ωB97M-V/SMD//B3LYP-D4 predicts that the second transition state in the aqueous cleavage of the Ga-O bond of Ga(OH)2(H2O)-OIn(OH)2(H2O) (a cluster model of an oxide of In, Ga, Zn or Sn, such as IGZO or ITO) by H3PO4 (3 further explicit waters, etchant at 1 mol/L, a path on which the metal first binds the new group; at this point: Ga-O breaks) has a Ga-O Wiberg bond order (bond to the leaving group) of 0.09. ωB97M-V/SMD//B3LYP-D4 predicts that the intermediate in the aqueous cleavage of the Ga-O bond of Ga(OH)2(H2O)-OGa(OH)2(H2O) (a cluster model of Ga2O3) by acetic acid (3 further explicit waters, etchant at 1 mol/L, a path on which the metal first binds the new group; at this point: with the bond whole and a new group other than water on the metal) has a Ga-O Wiberg bond order (bond to the leaving group) of 0.45.